Simulation summary

Task: estimate the r²SCAN+D4 result for CsH$_{2}$As (space group C2).
Answer: static dielectric constant ε$_{0}$ 8.5

Q: What does r2SCAN meta-GGA give for AlB (space group R$\bar{3}$m)?
A: The Debye temperature derived from elastic moduli is 858.9 K.

Task: estimate the r²SCAN+rVV10 result for Y$_{2}$AlGaO$_{4}$S$_{2}$ (space group I4mm).
Answer: hole effective mass m$_{h}$* harmonically averaged over directions 0.798 m_0 and YAlO$_{2}$S–YGaO$_{2}$S mixing energy (P4mm endmembers as reference) 1.346 meV per atom

Q: What does AK13 give for ZrSnO$_{4}$ (space group C2/c)?
A: The theoretical band gap is 4.30 eV.

Task: estimate the r²SCAN+rVV10 result for SrAg$_{2}$P (space group I$\bar{4}$m2).
Answer: N(E) within ~0.2 eV of E$_{F}$ 0.535 states/eV per atom and mean magnitude of the group velocity on the Fermi surface 3.757 10⁵ m/s

Q: What does HSE06 hybrid DFT give for CoSbS (space group Pca21)?
A: The theoretical density is 7.161 g/cc, the mean nearest-neighbour distance is 2.356 Å, the a-axis length is 5.826 Å, the unit-cell parameter b is 5.812 Å, the length of lattice vector c is 5.828 Å and the mean separation ⟨d⟩ between antimony and its 4 closest neighbors is 2.510 Å.
In the lab, it shows a density of 7.02 g/cm³ (willyamite).

Task: estimate the r2SCAN meta-GGA result for Pb$_{2}$MnO$_{2}$Cl$_{2}$ (space group I4/mmm) (remark: doubtful: it includes the strain energy of another functional's geometry).
Answer: E$_{form}$ -1.47 eV/atom

Task: estimate the GGA-PBEsol result for zincblende magnesium selenide (space group F$\bar{4}$3m) (biaxially strained by +2.4% in the (111) plane, cell otherwise fixed).
Answer: theoretical lowest direct bandgap 2.232 eV
In the lab, unstrained MgSe (zinc blende, F-43m) shows a band gap of 4.05 eV (300 K).

Task: estimate the GW (G0W0 from HSE06) result for Rb$_{2}$MnF$_{5}$Br (space group I4mm).
Answer: theoretical band gap 5.39 eV

Q: What does GGA-PBEsol give for Rb2Li2SnO4 (space group C2/m)?
A: The bulk modulus is 70 GPa.

Q: What does r²SCAN+D3(BJ)-ATM give for YAl$_{3}$O$_{6}$ (space group R$\bar{3}$)?
A: The hole effective mass m$_{h}$* harmonically averaged over directions is 1.381 m_0 and the maximum zone-centre vibrational frequency of the computational cell is 729.5 cm^-1.

Q: What does HSE06 hybrid DFT give for Ba$_{4}$Te$_{3}$O (space group Pm$\bar{3}$m) (remark: doubtful: it includes the strain energy of another functional's geometry)?
A: The E$_{form}$ is -1.86 eV/atom.

Task: estimate the LDA+SOC result for La2PSe (space group P4/mmm).
Answer: atomic volume 26.4 Å³/atom

Task: estimate the BEEF-vdW result for Ti$_{4}$STe$_{7}$ (space group P3m1).
Answer: E$_{form}$ -0.65 eV/atom

Q: What does rVV10 give for AlSeCl7 (space group P1) (at 4 GPa)?
A: The min. optical phonon freq. at Γ (imag. as negative) is 63.13 cm^-1.

Task: estimate the GGA-PBEsol result for ScIn$_{3}$Se$_{6}$ (space group R3) (at the lattice parameters of ScIn$_{3}$S$_{6}$) (remark: doubtful).
Answer: static dielectric constant ε$_{0}$ 20.5

Task: estimate the r²SCAN+D4 result for Sr$_{3}$CaLi$_{2}$ (space group P4/mmm) (at the lattice parameters of Sr$_{3}$CaZn$_{2}$).
Answer: N(E) within ~0.2 eV of E$_{F}$ 0.993 states/eV per atom

Task: estimate the PET-OMat-S+D3(BJ) (machine-learned potential) result for B$_{2}$BrI$_{5}$ (space group Pm) (at 4 GPa).
Answer: atomic volume 28.8 Å³/atom

Q: What does optB86b-vdW give for CaNiN (calcium nickel nitride) (space group P4$_{2}$/mmc)?
A: The E$_{form}$ is -0.82 eV/atom.

Q: What does r2SCAN meta-GGA give for HfZrSn$_{2}$As$_{2}$ (space group P4mm)?
A: The atomic volume is 21.6 Å³/atom.

Q: What does BLYP give for SrRhO6I (space group P312)?
A: The E$_{form}$ is -1.09 eV/atom.

Q: What does GGA-PBEsol give for WMnFeAl (space group F-43m) (-1% biaxial strain in the (001) plane) (remark: without LO-TO splitting)?
A: The highest optical phonon frequency at Γ is 370 cm^-1.

Task: estimate the r²SCAN+D4 result for K$_{2}$CdThTeS$_{3}$ (space group Pm).
Answer: atomic volume 29.2 Å³/atom

Task: estimate the r2SCAN meta-GGA result for WNbCSn (space group P$\bar{3}$m1).
Answer: ρ(300 K) 42.3 μΩ·cm

Q: What does r²SCAN-L give for BaAg$_{2}$SiS$_{2}$Te$_{2}$ (space group C2) (biaxially strained by +2.4% in the (001) plane, cell otherwise fixed)?
A: The theoretical band gap is 1.25 eV.

Task: estimate the rVV10 result for TaNbO$_{2}$Br$_{4}$I$_{2}$ (space group Cm) (-0.8% [001] uniaxial strain).
Answer: strain energy 0.121 meV per atom and applied uniaxial stress (σ > 0 for tension) -0.154 GPa

Q: What does r2SCAN meta-GGA give for ScZn$_{3}$ (space group P6$_{3}$/mmc)?
A: The N(E) within ~0.2 eV of E$_{F}$ is 0.442 states/eV per atom.

Q: What does LAK give for CdPb2SeTe2 (space group I-4m2)?
A: The theoretical lowest direct bandgap is 1.185 eV.

Q: What does PET-OMat-S (machine-learned potential) give for SnSiO4 (space group I41/a)?
A: The atomic volume is 10.1 Å³/atom.

Q: What does r²SCAN+D3(BJ)+SOC give for BaCd$_{2}$AgZn (space group I4mm)?
A: The N(E) within ~0.2 eV of E$_{F}$ is 0.618 states/eV per atom.

Q: What does r²SCAN+rVV10 give for Ni$_{5}$Pt$_{3}$Al$_{2}$ (space group Pm)?
A: The atomic volume is 12.4 Å³/atom.

Q: What does GGA-PBEsol give for LiBaBO$_{3}$ (space group C2/m)?
A: The Hill shear modulus is 19.32 GPa, the isotropic Young's modulus in the Voigt–Reuss–Hill (VRH) scheme is 53.31 GPa, the ν$_{H}$ is 0.380, the longitudinal sound speed in the polycrystalline material is 4.634 km s⁻¹ and the v$_{t}$ (polycrystal) is 2.040 km s⁻¹.